SiC (F-43m), coherent twin boundary on (111), a rotation twin by LDA on r2SCAN geometries (remark: not checked against measurements) -> planar fault energy -13.2 mJ/m²